{"formula": "Cu2 S4 Sn1 Tl2", "sg": "Ibam", "case": "gap: HSE06, wavelength: 589, thickness: 500", "xc": "r²SCAN with independent particles and HSE06's gap, at long wavelengths", "independent-particle refractive index in the long-wavelength limit": 2.86, "static birefringence Δn (IPA)": 0.074}
{"formula": "Cu1 F1 S1 Sr1", "sg": "P4/nmm", "case": "gap: HSE06, wavelength: 589, thickness: 500", "xc": "r²SCAN+rVV10 with independent particles and HSE06's gap, at long wavelengths", "independent-particle refractive index in the long-wavelength limit": 2.21, "static birefringence Δn (IPA)": 0.117}
{"formula": "Fe1 O1", "sg": "C2/c", "case": "gap: HSE06, wavelength: 589, thickness: 500", "xc": "r²SCAN+U with independent particles and HSE06's gap, at long wavelengths", "independent-particle refractive index in the long-wavelength limit": 2.18, "static birefringence Δn (IPA)": 0.050, "lab value": "Fe1 O1 (Fm-3m): refractive index = 2.32 (at 589 nm, approximate value)"}
{"formula": "Cd3 Cs2 Nb2 S9", "sg": "P1", "case": "gap: G0W0, wavelength: 589, thickness: 500", "xc": "r²SCAN with independent particles and G0W0's gap, at long wavelengths", "independent-particle refractive index in the long-wavelength limit": 2.11, "static birefringence Δn (IPA)": 0.039}
{"formula": "KReO4", "sg": "I41/a", "case": "gap: HSE06, wavelength: 589, thickness: 500", "xc": "r²SCAN with independent particles and HSE06's gap, at long wavelengths", "independent-particle refractive index in the long-wavelength limit": 1.83, "static birefringence Δn (IPA)": 0.004, "lab value": "refractive index = 1.643 (tetragonal, at 589 nm)"}
{"formula": "Be1 K4 P2", "sg": "R-3m", "case": "gap: HSE06, wavelength: 589, thickness: 500", "xc": "r²SCAN with independent particles and HSE06's gap, at long wavelengths", "independent-particle refractive index in the long-wavelength limit": 2.11, "static birefringence Δn (IPA)": 0.305}
{"formula": "K1 O6 P2 Rb1", "sg": "C2", "case": "gap: HSE06, wavelength: 589, thickness: 500", "xc": "r²SCAN with independent particles and HSE06's gap, at long wavelengths", "independent-particle refractive index in the long-wavelength limit": 1.51, "static birefringence Δn (IPA)": 0.021}
{"formula": "Cu3PSeS3", "sg": "Pmn21", "case": "gap: HSE06, wavelength: 589, thickness: 500", "xc": "r²SCAN+rVV10 with independent particles and HSE06's gap, at long wavelengths", "independent-particle refractive index in the long-wavelength limit": 2.91, "static birefringence Δn (IPA)": 0.111}
{"formula": "Cl6 Cr1 W1", "sg": "P2/m", "case": "gap: own, wavelength: 589, thickness: 500", "xc": "r²SCAN+U with independent particles and r²SCAN+U's gap, at long wavelengths", "independent-particle refractive index in the long-wavelength limit": 1.77, "static birefringence Δn (IPA)": 0.183}
{"formula": "Ba7 Cl3 H7 O2", "sg": "R3m", "case": "gap: HSE06, wavelength: 589, thickness: 500", "xc": "r²SCAN+rVV10 with independent particles and HSE06's gap, at long wavelengths", "independent-particle refractive index in the long-wavelength limit": 1.89, "static birefringence Δn (IPA)": 0.013}
{"formula": "ZnS2O7", "sg": "P21", "case": "gap: HSE06, wavelength: 589, thickness: 500", "xc": "r²SCAN with independent particles and HSE06's gap, at long wavelengths", "independent-particle refractive index in the long-wavelength limit": 1.60, "static birefringence Δn (IPA)": 0.012}
{"formula": "Na1 P2 Sc1 Se6", "sg": "P-31c", "case": "gap: G0W0, wavelength: 365, thickness: 500", "xc": "r²SCAN with independent particles and G0W0's gap, at long wavelengths", "independent-particle refractive index in the long-wavelength limit": 2.39, "static birefringence Δn (IPA)": 0.285}
{"formula": "ZrNbI5", "sg": "P-1", "case": "gap: HSE06, wavelength: 589, thickness: 500", "xc": "r²SCAN+D4 with independent particles and HSE06's gap, at long wavelengths", "independent-particle refractive index in the long-wavelength limit": 2.73, "static birefringence Δn (IPA)": 0.642}
{"formula": "Cl1 Nb1 S1", "sg": "R3m", "case": "gap: HSE06, wavelength: 589, thickness: 500", "xc": "r²SCAN with independent particles and HSE06's gap, at long wavelengths", "independent-particle refractive index in the long-wavelength limit": 3.20, "static birefringence Δn (IPA)": 0.206}
{"formula": "Br6 In2 Ti1", "sg": "P4/mnc", "case": "gap: HSE06, wavelength: 589, thickness: 500", "xc": "r²SCAN+rVV10 with independent particles and HSE06's gap, at long wavelengths", "independent-particle refractive index in the long-wavelength limit": 2.49, "static birefringence Δn (IPA)": 0.010}
{"formula": "LiCaVO4", "sg": "I212121", "case": "gap: own, wavelength: 589, thickness: 500", "xc": "r²SCAN+U with independent particles and r²SCAN+U's gap, at long wavelengths", "independent-particle refractive index in the long-wavelength limit": 2.03, "static birefringence Δn (IPA)": 0.085}
{"formula": "P1 Rb1 Zn1", "sg": "P6_3/mmc", "case": "gap: HSE06, wavelength: 589, thickness: 500", "xc": "r²SCAN with independent particles and HSE06's gap, at long wavelengths", "independent-particle refractive index in the long-wavelength limit": 2.62, "static birefringence Δn (IPA)": 0.672}
{"formula": "rhombohedral GdOF", "case": "gap: HSE06, wavelength: 589, thickness: 500", "xc": "r²SCAN with independent particles and HSE06's gap, at long wavelengths", "independent-particle refractive index in the long-wavelength limit": 1.82, "static birefringence Δn (IPA)": 0.023, "lab value": "GdOF (phase not stated): refractive index = 1.8 (at 589 nm)"}
{"formula": "Cs1 Mg1 P1", "sg": "P4/nmm", "case": "gap: HSE06, wavelength: 589, thickness: 500", "xc": "r²SCAN+rVV10 with independent particles and HSE06's gap, at long wavelengths", "independent-particle refractive index in the long-wavelength limit": 2.47, "static birefringence Δn (IPA)": 0.030}
{"formula": "P2 S4 Se2 Sn1", "sg": "P1", "case": "gap: HSE06, wavelength: 589, thickness: 500", "xc": "r²SCAN with independent particles and HSE06's gap, at long wavelengths", "independent-particle refractive index in the long-wavelength limit": 2.75, "static birefringence Δn (IPA)": 0.296}
{"formula": "PbBiO2Br", "sg": "P4/mmm", "case": "gap: HSE06, wavelength: 589, thickness: 500", "xc": "r²SCAN+rVV10 with independent particles and HSE06's gap, at long wavelengths", "independent-particle refractive index in the long-wavelength limit": 2.39, "static birefringence Δn (IPA)": 0.116}
{"formula": "Ho1 S3 Sc1", "sg": "R32", "case": "gap: HSE06, wavelength: 589, thickness: 500", "xc": "PBE with independent particles and HSE06's gap, at long wavelengths", "independent-particle refractive index in the long-wavelength limit": 2.58, "static birefringence Δn (IPA)": 0.019}
{"formula": "Al3 Cr1 O6", "sg": "R3", "case": "gap: HSE06, wavelength: 589, thickness: 500", "xc": "r²SCAN+U with independent particles and HSE06's gap, at long wavelengths", "independent-particle refractive index in the long-wavelength limit": 1.83, "static birefringence Δn (IPA)": 0.011}
{"formula": "Ba2 S4 Se1 V1", "sg": "P-1", "case": "gap: HSE06, wavelength: 589, thickness: 500", "xc": "r²SCAN+rVV10 with independent particles and HSE06's gap, at long wavelengths", "independent-particle refractive index in the long-wavelength limit": 2.50, "static birefringence Δn (IPA)": 0.152}